According to HISS, N in place of O with additional F near the interface of amorphous SiO$_2$ atop amorphous InGaZnO$_4$ in model 2 (1.5 Å into the amorphous InGaZnO4 from interface 1) (remark: one site in one model; the defect moves or rebonds away from this site; includes a wider rearrangement of the stack; an unsure charge correction; its depth differs with its charge; the same calculation in HSE06 missed its lab check) has a (+4/+3) charge transition level above the a-InGaZnO$_4$ VBM of 2.27 eV and a (+3/0) charge transition level above the a-InGaZnO$_4$ VBM of 2.28 eV.
According to DFT (r2SCAN), a complex of magnesium replacing aluminum and a hydrogen interstitial defect in rhombohedral LaAlO$_3$ (charge 0) has a Bader charge of one O atom 1.3 Å from the defect center of -1.46 e, a Bader charge of one O atom 1.6 Å from the defect center of -1.50 e, a Bader charge of one O atom 2.1 Å from the defect center of -1.52 e, a Bader charge of one O atom 2.2 Å from the defect center of -1.52 e, a Bader charge of one O atom 2.5 Å from the defect center of -1.52 e and a Bader charge of one O atom 2.7 Å from the defect center of -1.52 e.